Calculated properties

A substitutional Fe impurity at the Ga site complexed with a substitutional Li impurity at the Ga site in GaN (charge -1, spin 3, about Cs symmetry, nucleus: Ga with 4 N at 1.90 to 1.98 Å, 3.15 Å from the atom with the most spin, mean of 2 alike) was studied in HSE (remark: a state with opposed spins is lower; not HSE06's ground state), where its quadrupole coupling eQVzz/h of ⁶⁹Ga equals -14.9 MHz, its field-gradient asymmetry η equals 0.44, its net spin on the atom (in its Voronoi cell) equals 0.017 electrons, its net s spin on the atom (in its PAW sphere) equals 0.004 electrons, its net p spin on the atom (in its PAW sphere) equals 0.008 electrons and its net d spin on the atom (in its PAW sphere) equals 0.007 electrons.

Al(CH<sub>3</sub>)<sub>3</sub> on Al/Rh-terminated RhAl(110) with 15.8 preadsorbed Al atoms/nm² (simulation cell of 1.01 nm² in the surface plane) was studied in rev-vdW-DF2, where its shortest bond from adsorbate Al to surface Al equals 2.75 Å, its shortest bond from adsorbate C to surface Al equals 2.10 Å and its longest Al-C bond length within the adsorbate equals 2.31 Å.

Within r2SCAN+rVV10, the etch step (*N)2(*NH)Si(NH2) + HF(g) → (*N)(*NH)SiF(NH2) + *NH (HF breaking the Si-N back bond (to *N), with a neighbouring group of the surface as the proton's relay) on β-Si3N4(0001) with 6.0 NH2 and 6.0 NH per nm² (1.50 nm² cell) (remark: not checked against measurements) is found to have a reaction energy (from the separated reactants to the product) of -0.28 eV and a reaction energy (from the separated reactants to the product, at the best site found) of -0.41 eV.

gaseous BOI (name: iodooxoboron) was studied in binary-encounter-Bethe (BEB) theory on G0W0 levels//ωB97X-D3(BJ) (remark: not checked against measurements), where its electron-impact ionization rate coefficient (Maxwellian electrons, kT = 2 eV) equals 1.5e-16 m³/s, its electron-impact ionization rate coefficient (Maxwellian electrons, kT = 3 eV) equals 1.4e-15 m³/s, its electron-impact ionization rate coefficient (Maxwellian electrons, kT = 5 eV) equals 1e-14 m³/s and its electron-impact ionization rate coefficient (Maxwellian electrons, kT = 10 eV) equals 5.4e-14 m³/s.